r²SCAN+D4 predicts that NH3S2Cl2 in P1 has a ΔEf of -0.36 eV atom⁻¹.